Calculations on Y2Zn2Te (space group P-6m2) with DFT-r2SCAN yield a 4d-projected electron count per Y site in the occupied bands of 2.3, an occupied Y 4d band center relative to the Fermi level of -2.25 eV, a 3d-projected electron count per Zn site in the occupied bands of 9.9, an occupied Zn 3d band center relative to the Fermi level of -7.31 eV, a 5s-projected electron count per Te site in the occupied bands of 1.7 and an occupied Te 5s band center relative to the Fermi level of -12.08 eV.